First-principles data

At the HSE03 level, ZrTiSi2N4O2 (P1) (remark: doubtful: it includes the strain energy of another functional's geometry) shows an energy of mixing from TiSiN2O and ZrSiN2O in the Cc structure of 15.73 meV/atom.